Calculated properties

hexafluorobutadiene adsorbed on bare β-Ga2O3(010), non-dissociative adsorption, θ = 0.73 nm⁻² | r2SCAN+rVV10 (remark: the surface is metastable, as it has a lower form; at best metastable, as a reacted form is lower in r2SCAN+rVV10; a bond of the surface opens) | shortest bond from adsorbate C to surface Ga: 2.01 angstrom | shortest bond from adsorbate F to surface Ga: 2.01 angstrom | shortest bond from adsorbate C to surface O: 1.37 angstrom | largest Δd(C-C) on adsorption: 0.210 angstrom | largest-magnitude change in C-F bond length on adsorption (signed): 0.180 angstrom
amorphous In-Ga-Zn oxide (In:Ga:Zn = 2:1:2), Ga atom (with a share of the trapped electrons; neighbours O at 1.91, 1.96 and 1.99 Å; nearest metal Ga at 2.54 Å; 1.62 Å from the defect) at an O vacancy (charge 0; the missing O was bonded to 1 In and 2 Ga; nearest metals Ga at 1.6 Å, Ga at 1.6 Å, In at 2.7 Å, Ga at 3.2 Å and Zn at 3.3 Å) | LAK ΔSCF on r2SCAN geometries (remark: not checked against measurements; a learned potential made the glass) | Ga 2p core-level binding energy shift relative to the Ga average in the defect-free film: 0.13 eV
transition state of the gas-phase oxidative addition IrCp + H2 → IrH2Cp, on the S = 1 surface | ωB97X-D3(BJ) | d(H–H) of the breaking bond: 0.76 angstrom | MBO of the breaking H–H bond: 0.97 | Ir-H distance (shorter forming bond): 3.00 Å | Ir-H Mayer bond order (shorter forming bond): 0.03 | Ir-H distance (longer forming bond): 3.76 Å | Ir-H Mayer bond order (longer forming bond): 0.00
a-SiO2 (4.1 OH/nm²), reaction Ru(chd)(CO)3 → Ru(chd)(CO)2* + CO (Ru(chd)(CO)3 = tricarbonyl(1,3-cyclohexadiene)ruthenium) at a full inhibitor layer of (dimethylamino)trimethylsilane (bound by SiMe3(NMe2) + H* → SiC3H9* + C2H7N; 2.8 per nm²), less one molecule per cell,, cell footprint 1.45 nm² | rev-vdW-DF2//r2SCAN+rVV10 (remark: not checked against measurements; one patch of a glass that a learned potential made; the slab has a lower form) | saddle-point energy relative to the isolated reactants: 1.14 eV | ΔE‡ (from the adsorbed state): 1.71 eV | change in transition-state energy due to the inhibitor (inhibited − uninhibited, most favorable site on each): 0.15 eV
clean hexagonal La2O3(0001), C atom (in C2H6N; bonded to 3 H and N, and to La of the surface; C-N 1.45 Å, C-surface La 3.11 Å) of the adsorbed product of the step Hf(NMe2)4 → Hf(NMe2)3* + NMe2*, surface coverage 0.83 nm⁻² | HSE06 ΔSCF on r2SCAN+rVV10 geometries (remark: not checked against measurements; the product may have lower forms; a little less sure, as it converged slowly) | ΔEB(C 1s) vs. C bonded to 3 H and 1 N in Hf(NMe2)4(g): -0.63 eV
the aqueous cleavage of the Si-O bond of Si(OSiH3)(CH3)2-OSiH3 (a cluster model of a low-k organosilicate) by H3PO4, 3 further explicit waters, etchant at 1 mol/L, direct path with no adduct | ωB97M-V/SMD//B3LYP-D4 (remark: this method missed its lab check) | ΔEel(separated reactants → reactant complex): -40.2 kJ mol⁻¹ | electronic energy of the transition state relative to the separated reactants (Si-O forms, Si-O breaks and 4 H transfers): 29.2 kJ/mol | electronic energy of the post-reaction complex with respect to the separated reactants: -42.0 kJ mol⁻¹
α-BeO, As_Be center | r²SCAN | Bader charge of the As atom in charge state +3: 2.85 e | Bader charge of the As atom in charge state +2: 2.17 e | Bader charge of the As atom in charge state +1: 1.74 e | Bader charge of the As atom in charge state 0: 1.14 e | Bader charge of the As atom in charge state -1: 0.53 e | Bader charge of the As atom in charge state -3: -0.80 e
β-Si3N4(0001) (surface groups per nm²: 6.0 Si-H, 6.0 NH), reaction Si-H* + HfCl4 → Si-Cl* + HfHCl3, cell footprint 1.50 nm² | optB88-vdW//r2SCAN+rVV10 (remark: r2SCAN+rVV10 missed its lab check on barriers) | ΔE‡ (from the adsorbed state): 1.64 eV | saddle-point energy relative to the isolated reactants: 0.90 eV
chlorine-passivated silicon (111) surface, reaction GeH4(g) + Cl* → H* + GeH3Cl(g) (exchange with a surface group; the two bonds swap partners) at a surface Si atom, cell cross-section 1.15 nm² parallel to the surface | transition-state theory on rev-vdW-DF2//r2SCAN+rVV10 (remark: not checked against measurements) | lg(r/s⁻¹) per free surface site, gas → TS, 1 Torr, 400 °C: -12.3 | lg(r/s⁻¹) per free surface site, gas → TS, 1 Torr, 600 °C: -8.9 | lg(r/s⁻¹) per free surface site, gas → TS, 1 Torr, 800 °C: -6.7 | lg(r/s⁻¹) per free surface site, gas → TS, 1 Torr, 1000 °C: -5.2
adsorbed Ni(CO)2 on the Ni-terminated (100) surface of δ-Ni2Si (axis convention b < a < c) | rev-vdW-DF2 | shortest Ni–Si bond length between adsorbate and surface: 2.23 angstrom | shortest bond from adsorbate Ni to surface Ni: 2.42 angstrom | shortest C–Ni bond length between adsorbate and surface: 1.84 angstrom | longest Ni-C bond length in the adsorbate: 1.93 angstrom | d(C–O) in the adsorbate: 1.17 angstrom
low-density amorphous InGaZnO4 (5.24 g/cm³), Ga atom (bonded to 4 O; 2.46 Å from the defect) at interstitial H (charge -1; as a hydroxyl; nearest metals Ga at 2.5 Å, Zn at 2.5 Å, In at 2.7 Å, Zn at 3.0 Å and In at 3.1 Å) | r²SCAN (remark: such values missed their lab check; a learned potential made the glass; it may ionize in a larger cell; metals trap two of the electrons, and in HSE06 such forms are almost never as stable as charge +1; includes a lasting rearrangement of the glass) | quadrupole interaction constant C_Q of the ⁷¹Ga nucleus: -12.8 MHz | quadrupolar asymmetry parameter ηQ: 0.70
amorphous indium gallium zinc oxide with an atomic ratio of In:Ga:Zn = 3:2:1, O atom (bonded to 2 In and 1 Zn; 2.77 Å from the defect) at an O vacancy holding one H (charge -1; as H on metal; the missing O was bonded to 3 In and 1 Ga; nearest metals Ga at 2.0 Å, In at 2.3 Å, In at 2.3 Å, In at 2.8 Å and Zn at 3.5 Å) | r²SCAN (remark: such values missed their lab check; a learned potential made the glass; it may ionize in a larger cell; metals trap two of the electrons, and in HSE06 such forms are almost never as stable as charge +1; includes a lasting rearrangement of the glass) | ¹⁷O NMR quadrupolar coupling parameter C_Q: 5.34 MHz | quadrupolar asymmetry parameter ηQ: 0.34
a Ga vacancy near the interface of Al2O3 on GaN(0001), 3.4 Å into the GaN from interface 1, the Ga face, (0001), of GaN against Al2O3, at a site bonded to 4 N | HSE06 (remark: one site in one model; the defect moves or rebonds away from this site; includes a wider rearrangement of the stack; not converged with the cell's size; this method missed its lab check) | trap energy ET − Ev in GaN band-edge reference, vertical transition +4 → +3: 1.37 eV | reorganization energy in the final charge state, q = +4 → +3: 0.99 eV | trap energy ET − Ev in GaN band-edge reference, vertical transition +3 → +4: -0.34 eV | reorganization energy in the final charge state, q = +3 → +4: 0.73 eV | ΔQ (+4/+3): 2.2 amu^½ Å
the gas-phase dissociative electron attachment e⁻ + Ru(NMe2)2 → Ru(NMe2)⁻ + NMe2 | ωB97M-V//ωB97X-D3(BJ) (remark: not checked against measurements; spin-contaminated) | 0 K thermochemical threshold energy: 2.10 eV
HfO2 in P21/c, baddeleyite structure, axes a < b < c, β = 100°, in biaxial tension in (100), equal strains in the plane, free along its normal | RPBE (remark: not checked against measurements; the functionals may not fail in the same way) | theoretical biaxial strength at the first true-stress peak: 8.34 GPa | engineering strain at the ideal biaxial strength: 3 %
Ge(100)-2×1 saturated with one OH and one H per dimer (OH groups aligned on one side of the row), band of the N-C stretch of CH3 bonded to N (mixed with the skeletal bend at Hf bonded to three N and O; N-C stretch of CH2 bonded to C and N; the higher in wavenumber of 2 such; 3 modes per cell) at the reacting site after the step O-H* + Hf(NEtMe)4 → O-Hf(NEtMe)3* + HNEtMe, cell covering 1.3 square nanometres | r2SCAN+rVV10 (remark: not checked against measurements; this method's intensities are noisy on Si and Ge, and weak ones by twofold or more; the product may have lower forms) | IR band intensity per simulation cell (electric field along the surface normal): 41 km/mol